Formula	System	Functional	Remark	¹⁷O QCC (C_Q) [MHz]	Quadrupole asymmetry parameter η
low-density a-InGaZnO4 model with ρ = 5.53 g·cm⁻³	O atom (bonded to 1 In and 2 Ga; 3.80 Å from the defect) at an O vacancy holding one H (charge -1; as H on metal; the missing O was bonded to 3 In and 1 Zn; nearest metals In at 1.7 Å, Zn at 2.0 Å, In at 2.5 Å, In at 2.7 Å and In at 2.8 Å)	r2SCAN	such values missed their lab check; a learned potential made the glass; it may ionize in a larger cell; metals trap two of the electrons, and in HSE06 such forms are almost never as stable as charge +1	5.91	0.31